{"formula": "an isolated pair of neutral Na and W atoms", "case": "lowest electronic state found, spin-unrestricted", "xc": "scalar-relativistic r2SCAN", "Nα − Nβ at R = 0.25 Å": 1, "Nα − Nβ at R = 0.3 Å": 3, "Nα − Nβ at R = 0.35 Å": 3, "Nα − Nβ at R = 0.4 Å": 3, "Nα − Nβ at R = 0.45 Å": 3, "Nα − Nβ at R = 0.5 Å": 3}
{"formula": "4H-silicon carbide", "case": "Cu_Si center, 4H, Si(h) site, neutral charge state, 3 unpaired electrons", "xc": "PBEsol (partly with r2SCAN force constants) + T-matrix", "remark": "not checked against measurements; leaves out scattering by the defect's spin or reorientation; from a small supercell, whose images affect the defect strongly", "ν_res for phonon scattering [THz]": 5.0}
{"formula": "amorphous In-Ga-Zn oxide (In:Ga:Zn = 1:2:1)", "case": "O atom (bonded to 2 In, 1 Ga and 1 Zn at 1.96 to 2.16 Å), defect-free, quenched sample 2", "xc": "HSE06 on r2SCAN geometries", "remark": "such values missed their lab check; a learned potential made the glass", "¹⁷O QCC (C_Q) [MHz]": 1.82}
{"formula": "hexagonal La2O3", "sg": "P-3m1", "case": "F on O's site, in its lowest form at each charge", "xc": "hybrid DFT (HSE06)", "remark": "not checked against measurements", "ΔE^f (q = +1, EF = Ev, hydrostatic, ΔV/V0 = -1.5%) [meV]": 32, "ΔE^f (q = +1, EF = Ev, hydrostatic, ΔV/V0 = +1.5%) [meV]": -35, "E_form(ε_biax = -2%) − E_form(ε_biax = 0), (001) plane, q = +1, EF = EV [meV]": 125, "E_form(ε_biax = +2%) − E_form(ε_biax = 0), (001) plane, q = +1, EF = EV [meV]": -13, "change in defect formation energy at -1% strain under uniaxial stress along [100] for charge state +1, most favorable orientation, Fermi level at the VBM [meV]": 42, "change in defect formation energy at +1% strain under uniaxial stress along [100] for charge state +1, most favorable orientation, Fermi level at the VBM [meV]": 10}
{"formula": "amorphous In-Ga-Zn oxide (In:Ga:Zn = 3:1:2)", "case": "Zn atom (bonded to 4 O; 2.34 Å from the defect) at interstitial H (charge -1; as H on metal; nearest metals In at 1.8 Å, Ga at 2.2 Å, Zn at 2.3 Å, In at 3.1 Å and In at 3.3 Å)", "xc": "HSE06 on r2SCAN geometries", "remark": "such values missed their lab check; a learned potential made the glass; usually not the lowest form at this charge", "C_Q(⁶⁷Zn) [MHz]": 13.9}
{"formula": "the reaction SiCl2N(CH3)2* → N(CH3)2* + SiCl2* on Si-terminated C49-TiSi2(021) (axes a < c < b)", "xc": "rev-vdW-DF2", "remark": "not checked against measurements", "ΔE_rxn (species adsorbed separately) [eV]": -0.32}
{"formula": "tetragonal (P42/nmc) Hf0.5Zr0.5O2 with Pb on 3.12% of the cation sites and compensating vacancies on 1.56% of the O sites", "case": "stress-free, one quasi-random Zr16Hf15PbO63 cell", "xc": "r2SCAN+rVV10", "theoretical density [g/cm^3]": 8.278}
{"formula": "Sn at the Σ5 (310)[001] symmetric tilt grain boundary in fcc Rh", "case": "substituting for Rh, 1.09 solute atoms per nm²", "xc": "DFT (r2SCAN)", "minimum Sn-Rh distance [Å]": 2.72, "Bader charge of the Sn solute [e]": 0.84, "increase in normal expansion over the pure, solute-free grain boundary [Å]": 0.05}
{"formula": "Al2Ti", "sg": "Cmmm", "case": "Cl_i center, a < b setting", "xc": "r2SCAN + defect scattering theory", "remark": "not checked against measurements; a host atom left its site as it relaxed", "direction-averaged residual resistivity per atomic percent in the dilute limit [μΩ cm per at.%]": 35.8, "dρ_0,a/dc (c → 0) [μΩ cm per at.%]": 31.2, "specific residual resistivity along the b axis (dilute limit) [μΩ cm per at.%]": 35.1, "Δρ0,c per at.% in the dilute limit [μΩ cm per at.%]": 41.2}
{"formula": "an N dangling bond (backed by two Si) with S in place of the N near the interface of nitrided SiO2 on Si(001)", "case": "2.0 Å into the amorphous SiO2 from interface 2", "xc": "hybrid DFT (HSE06)", "remark": "one site in one model; shallow levels aren't counted", "equilibrium charge state for any Fermi level position in the Si gap [e]": 0.00}
{"formula": "the gas-phase reaction In(NEtMe) → InH + MeN=CHMe", "xc": "transition-state theory on r2SCAN-D4//PBE0-D3(BJ)", "remark": "not checked against measurements; the saddle lies below the separated products", "log10[k∞(200 °C)/s⁻¹]": 1.5, "log10[k∞(300 °C)/s⁻¹]": 3.6, "log10[k∞(400 °C)/s⁻¹]": 5.2}
{"formula": "Si(111) with a monolayer of H (one on each outermost Si atom)", "case": "etch step (*Si)GeHF2 + HF(g) → *SiH + GeHF3(g) (HF breaking the last Ge-Si back bond), A_cell = 1.15 nm²", "xc": "r2SCAN+rVV10", "remark": "not checked against measurements", "reactant adsorption energy (negative if bound) [eV]": -0.37, "energy of the separated products relative to the separated reactants [eV]": -0.07, "final-state energy relative to the separated reactants (products still adsorbed) [eV]": -0.25, "desorption energy E_des of the volatile product [eV]": 0.18}
{"formula": "TiP-type ZrAs", "sg": "P63/mmc", "case": "r2SCAN structure", "xc": "DFT (r2SCAN)", "(ρ₀λ)_a, constant mean free path [×10⁻¹⁶ Ω m²]": 23.4, "ρλ along the c axis at constant λ [×10⁻¹⁶ Ω m²]": 39.1, "product of bulk resistivity and electron mean free path ρ0λ (constant λ, conductivity averaged over directions) [×10⁻¹⁶ Ω m²]": 27.0}
{"formula": "NH2 adsorbed at the fluorinated (0001) face of α-Al2O3, 15.3 bridging F per square nanometre", "case": "associative (non-dissociative) adsorption at 0.73 nm⁻²", "xc": "r2SCAN+rVV10", "d_min(N_ads···Al_surf), nonbonded [Å]": 3.31, "largest change in d(N–H) from the free to the adsorbed molecule [Å]": 0.001}
{"formula": "Ru(0001) whose terrace holds 1.0 Br atoms per nm²", "case": "etch step *Ru + *Br → RuBr(g) (the Ru is an adatom, and takes Br from the terrace), 1.01 nm² slab cell", "xc": "RPBE//r2SCAN+rVV10", "remark": "not checked against measurements; a structure isn't fully relaxed", "Ea [eV]": 0.36}
{"formula": "the gas-phase ligand exchange WCl6 + Al(C2H5)3 → W(C2H5)Cl5 + Al(C2H5)2Cl", "xc": "transition-state theory with Eckart tunneling on ωB97M-V//ωB97X-D3(BJ)", "remark": "not checked against measurements", "log₁₀ reaction probability per collision (100 °C, high-pressure limit)": -14.9, "log₁₀ reaction probability per collision (200 °C, high-pressure limit)": -13.1, "log₁₀ reaction probability per collision (300 °C, high-pressure limit)": -11.9, "log₁₀ reaction probability per collision (400 °C, high-pressure limit)": -11.0}
{"formula": "an extra Ru atom in hydrogenated amorphous silicon nitride (SiN:H) with 20% H", "case": "charge +1, Fermi level at mid-gap, mean over cells' lowest sites", "xc": "DD-PBE0 on r2SCAN geometries", "remark": "not checked against measurements; the glass is a bond-switching model; the glass settled further in some cells", "solution energy referenced to the isolated Ru atom [eV]": -2.94}
{"formula": "gas-phase negative ion formation via e⁻ + CF2I2 → CF2I⁻ + I", "xc": "B2GP-PLYP-D3(BJ)//ωB97X-D3(BJ)", "remark": "not checked against measurements", "0 K thermochemical threshold energy [eV]": -0.41}
{"formula": "antiparallel bilayer SnS2 halfway between the AbC AcB and AbC BaC stackings", "case": "compressive normal stress of 2 GPa across the layers, letters run bottom to top, capital letters denote anions", "xc": "r2SCAN+rVV10", "remark": "not checked against measurements", "relative stacking energy (enthalpy) with AbC AcB set to zero [meV per unit cell]": 34.31, "interlayer gap Δz between the interfacial atomic planes [Å]": 2.910}
{"formula": "wurtzite GaN with Sc on 45.8% of the cation sites", "case": "stress-free, one quasi-random Ga26Sc22N48 cell, lowest unconstrained path found for polarization reversal in 48 formula units", "xc": "DFT (r2SCAN)", "remark": "not checked against measurements", "switching barrier Eb [meV per formula unit]": 67.4}
{"formula": "initially bare TiN(100), then modified (N replaced by 2 O: 1.4 per nm²)", "case": "recoil ejection of TiO from the surface, kick along the outward normal to the group TiO as a whole, which has 4 Ti-N and 1 Ti-O bonds to the surface and whose Ti lies 1.65 Å below the highest atom, 0.71 nm² cell at 0 K, one trajectory after a recoil of 7.51 eV", "xc": "r2SCAN molecular dynamics", "vertical displacement of TiO at 12.66 fs [Å]": 0.590, "vertical displacement of TiO at 23.31 fs [Å]": 1.02, "vertical displacement of TiO at 39 fs [Å]": 1.54, "vertical displacement of TiO at 58.65 fs [Å]": 2.02, "vertical displacement of TiO at 86.72 fs [Å]": 2.54, "vertical displacement of TiO at 123.21 fs [Å]": 3.03}
{"formula": "Ru impurity at the Σ9 (221)[1-10] symmetric tilt grain boundary in body-centered cubic Mo", "case": "replacing Mo at the most compressed boundary site, coverage of one solute atom per 0.89 nm²", "xc": "DFT (r2SCAN)", "remark": "this method missed its lab check", "segregation energy relative to a substitutional site in bulk Mo (negative = favorable segregation) [eV]": -1.43}
{"formula": "zinc-blende ZnSe", "sg": "F-43m", "case": "Ag_Zn center", "xc": "DD-RSH-CAM", "remark": "this method missed its lab check on levels", "zero-phonon line for electron capture in charge state 0 [eV]": 2.39, "relaxation energy for electron capture in charge state 0 [eV]": 0.19, "mean energy of the phonons coupled to electron capture by a center of charge 0 [meV]": 25, "lower limit on the Huang–Rhys factor for electron capture by a center of charge 0": 7.7, "classical electron capture barrier for charge state 0 [eV]": 6.29, "emission peak energy for radiative electron capture in charge state 0 [eV]": 2.20}
{"formula": "gaseous HfCl2(NEt2)", "case": "name: dichloro(diethylamido)hafnium", "xc": "binary-encounter-Bethe (BEB) theory on Hartree-Fock orbitals with an ωB97M-V threshold", "remark": "not checked against measurements; Hartree-Fock's electronic state may differ from DFT's", "total ionization cross section at an incident electron energy of 8 eV [Å²]": 0.207, "total ionization cross section at an incident electron energy of 10 eV [Å²]": 0.577, "total ionization cross section at an incident electron energy of 12 eV [Å²]": 1.10, "total ionization cross section at an incident electron energy of 15 eV [Å²]": 3.22, "total ionization cross section at an incident electron energy of 20 eV [Å²]": 8.36, "total ionization cross section at an incident electron energy of 30 eV [Å²]": 15.5}
{"formula": "3C polytype of SiC (F-43m) in which tellurium substitutes for 0.926% of the silicon atoms (4.5×10²⁰ dopants per cm³)", "case": "periodic neutral impurities, r2SCAN lattice of the undoped host, spin-orbit coupling neglected", "xc": "TASK on r2SCAN geometries", "remark": "the same calculation in HSE06 missed its lab check", "calculated doping-induced band gap change between the host-like band edges [eV]": -0.084}
{"formula": "AlN(0001), with NH2 on three in four of the top Al atoms and NH3 on the rest", "case": "aniline adsorbed, 1.00 nm² cell, gas at 10 Pa", "xc": "transition-state theory on optB88-vdW//r2SCAN+rVV10", "remark": "not checked against measurements; the polar slab has an unscreened field", "log10 of the equilibrium fractional coverage by the intact molecule at 250 °C, ignoring reactions": -6.2}
{"formula": "InGaZnO4 in the amorphous phase", "case": "O atom (bonded to 1 In and 2 Zn; 3.43 Å from the defect) at interstitial H (charge +1; as a hydroxyl; nearest metals In at 2.5 Å, Ga at 2.5 Å, Zn at 2.5 Å, In at 2.5 Å and In at 3.0 Å)", "xc": "LAK on r2SCAN geometries", "remark": "such values missed their lab check; a learned potential made the glass", "¹⁷O QCC (C_Q) [MHz]": 4.39}
{"formula": "pentatitanium trisilicide (Ti5Si3)", "sg": "P63/mcm", "case": "(10-10)-oriented surface, outer planes as cut: Ti2Si2/Ti2/Ti2/Si2 at depths of 0.0/1.6/2.2/2.5 Å", "xc": "RPBE//rev-vdW-DF2", "remark": "not checked against measurements", "workfunction [eV]": 3.78, "experimental value": "Ti5Si3 (P63/mcm): work function 3.71 eV"}
{"formula": "gas-phase ion-pair formation e⁻ + Mo(CO)2(PMe3) → Mo(CO)(PMe3)⁻ + CO⁺ + e⁻", "xc": "B2GP-PLYP-D3(BJ)//ωB97X-D3(BJ)", "remark": "not checked against measurements; a ground state's spin is unsure", "0 K thermochemical threshold energy [eV]": 16.35}
{"formula": "[HfCl3(H2O)5]+ in water", "case": "trigonal dodecahedral, S = 0", "xc": "ωB97M-V/SMD//B3LYP-D4 with 12 explicit outer waters", "total IAO charge on the outer water molecules [e]": 0.60}
{"formula": "C", "sg": "Fd-3m", "case": "Ru on C's site, net spin 0 μB at charge 0 and 1 μB at charge -1", "xc": "DD-r2SCAN", "remark": "such values missed their lab check", "full width at half maximum of the emission band at 0 K for hole capture at charge -1 [eV]": 0.27}
{"formula": "amorphous In-Ga-Zn oxide (In:Ga:Zn = 3:2:1)", "case": "In atom (bonded to 5 O at 2.09 to 2.35 Å), defect-free, quenched sample 2", "xc": "DFT (r2SCAN)", "remark": "such values missed their lab check, which had only other elements; a learned potential made the glass", "quadrupole coupling constant C_Q of ¹¹⁵In [MHz]": 82, "ηQ": 0.67}